Calculated properties

[r2SCAN ΔSCF on r2SCAN+rVV10 geometries] β-Si3N4(0001) termination carrying 6.0 NH2 + 6.0 NH per nm², Sn atom (in a molecule with no bond to the surface; bonded to 4 N) of intact adsorbed Sn(NMe2)4, coverage 0.67 × 10¹⁴ cm⁻² (remark: its lab check passed, but had no case like this; its calibration, in a metal, may not carry over): BE(Sn 3d5/2) relative to E_vac of the surface prior to adsorption (single-line experimental calibration) = 491.09 eV
[PBEsol ΔSCF on r2SCAN+rVV10 geometries] hydroxylated rutile SnO2(110) (OH_t 4.7 nm⁻², OH_br 4.7 nm⁻²), surface Sn atom (bonded to 5 O, and to O of the adsorbate; 1.9 Å below the adsorbate-free surface's top heavy atom) beside the adsorbed product of the step OH* + HCOOH → O2CH* + H2O, coverage 0.78 × 10¹⁴ cm⁻² (remark: its lab check passed, but had no case like this; its calibration, in a metal, may not carry over; the product may have lower forms): BE(Sn 3d5/2) relative to E_vac of the surface prior to adsorption (single-line experimental calibration) = 492.04 eV
[r2SCAN ΔSCF on r2SCAN+rVV10 geometries] clean Ge(100)-p(2×2) with buckled dimers, Sn atom (in C6H18N3Sn; bonded to 3 N, and to Ge of the surface) of the adsorbed product of the step Sn(NMe2)4 → Sn(NMe2)3* + NMe2*, coverage 0.78 × 10¹⁴ cm⁻² (remark: its lab check passed, but had no case like this; its calibration, in a metal, may not carry over; the product may have lower forms; less sure, as electrons probably drifted into a level that the hole pulls down): BE(Sn 3d5/2) relative to E_vac of the surface prior to adsorption (single-line experimental calibration) = 491.54 eV